DFT results

1. Sn–O bond cleavage in Sn(CH3)(OH)2-OSn(OH)2CH3 (tin-oxo photoresist cluster model) by H3PO4 in aqueous solution, 3 extra explicit H2O, [etchant] = 1 M, incoming ligand coordinates to the metal first: ωB97M-V/C-PCM//B3LYP-D4 (remark: this method missed its lab check; a deeper minimum may come first, from which it would be higher; rough, as its top isn't a saddle; the metal has fewer neighbors than in many solids, so may react far more easily than its film; the metal may hold too few waters; ωB97M-V's barriers on metals are below measured ones; forms with a further bridge, which can be much lower, were left out) Gibbs energy of activation at 25 °C taken as the largest increase from the reactants or any preceding minimum 20.4 kJ/mol
2. Si-H bond scission in Si(OSiH3)2(SiH3)-H by water, helped by H3PO4, in aqueous solution (cluster model of native silicon oxide), 3 extra explicit H2O, [etchant] = 1 M, associative pathway: PBE0-D3(BJ)/SMD//B3LYP-D4 (remark: this method missed its lab check) Gibbs energy of activation at 25 °C taken as the largest increase from the reactants or any preceding minimum 91.6 kJ/mol, base-10 logarithm of the per-bond Eyring rate in s⁻¹ at 25 °C and an etchant concentration of 1 mol L⁻¹ -3.2
3. Cd–Se bond cleavage in Cd(OH)(H2O)2-SeH (a cluster model of CdSe) by OH⁻ in aqueous solution, hydrolysis in 1 M etchant with 3 extra explicit solvent waters: ωB97M-V/C-PCM//B3LYP-D4 (remark: this method missed its lab check; the metal has fewer neighbors than in many solids, so may react far more easily than its film; the metal may hold too few waters; ωB97M-V's barriers on metals are below measured ones) Gibbs energy of activation at 25 °C taken as the largest increase from the reactants or any preceding minimum 72.0 kJ/mol, base-10 logarithm of the per-bond Eyring rate in s⁻¹ at 25 °C and an etchant concentration of 1 mol L⁻¹ 0.2
4. aqueous cleavage of the Si-O bond of Si-OH at a bridgehead of the cage Si(OSiH2O)3SiH (a cluster model of SiO2) by water, associative mechanism, in pure water, 3 extra water molecules treated explicitly: ωB97M-V/SMD//B3LYP-D4 (remark: this method missed its lab check) Gibbs energy of activation at 25 °C taken as the largest increase from the reactants or any preceding minimum 85.9 kJ/mol, log10 k (Eyring, per bond, k in s⁻¹, 25 °C, pure water) -2.3